triclinic C13H11Cl2NO4 (space group P-1) by r2SCAN+rVV10 → hole mass (at 8° from the normal to the bc plane) 8.5 m_e, hole mass (at 7° from b) 22 m_e
tetragonal Ga2SnTe (space group I-42d) by r2SCAN+rVV10 → hole mass (in the ab plane) 0.36 m_e, hole mass (along c) 0.35 m_e
rhombohedral NpO2F2 (space group R-3m) by r2SCAN+rVV10 → hole mass (in the ab plane) 49 m_e
tetragonal Cu2HgSiS4 (space group I-42m) by r2SCAN → hole mass (in the ab plane) 1.1 m_e, hole mass (along c) 0.96 m_e
monoclinic CsPuCl6 (space group C2/m) by r2SCAN+rVV10 → hole mass (at 7° from the normal to the ab plane) 7.7 m_e, hole mass (along b) 8.5 m_e, hole mass (at 7° from a) 18 m_e
Sr3As2 (space group Pnma) by r2SCAN+rVV10 → hole mass (along b) 0.70 m_e, hole mass (along a) 1.2 m_e, hole mass (along c) 1.2 m_e
monoclinic ZnMoO4 (space group C2/m) by r2SCAN → hole mass (along b) 4.4 m_e, hole mass (at 12° from the normal to the bc plane) 5.7 m_e, hole mass (at 12° from c) 16 m_e
orthorhombic PrV2O6(IO3) (space group Pbcm) by r2SCAN → hole mass (along b) 2.7 m_e, hole mass (along a) 10 m_e, hole mass (along c) 12 m_e
monoclinic Be2CoCl6 (space group C2/c) by r2SCAN+U → hole mass (at 4° from a) 3.8 m_e, hole mass (along b) 3.9 m_e, hole mass (at 4° from the normal to the ab plane) 37 m_e
monoclinic NpHBr5 (space group C2/c) by r2SCAN+rVV10 → hole mass (at 2° from c) 2.0 m_e, hole mass (at 2° from the normal to the bc plane) 2.3 m_e
tetragonal Tl2SeCl2F4 (space group I4/mmm) by r2SCAN → hole mass (in the ab plane) 5.4 m_e, hole mass (along c) 0.89 m_e
NaCr2RhO8 (space group C2/m) by r2SCAN → hole mass (along b) 0.96 m_e, hole mass (at 4° from c) 12 m_e
ZrOTe (space group P4/nmm) by r2SCAN+rVV10 → hole mass (in the ab plane) 0.33 m_e, hole mass (along c) 1.4 m_e
orthorhombic Ca2AgSbS4 (space group Fmm2) by r2SCAN → hole mass (along b) 0.15 m_e, hole mass (along a) 0.32 m_e, hole mass (along c) 0.40 m_e
monoclinic BiSe2 (space group C2/m) by r2SCAN+rVV10 → hole mass (along b) 0.28 m_e, hole mass (at 16° from the normal to the ab plane) 0.32 m_e, hole mass (at 16° from a) 1.9 m_e
trigonal In2TeO6 (space group P321) by r2SCAN → hole mass (in the ab plane) 13 m_e, hole mass (along c) 3.7 m_e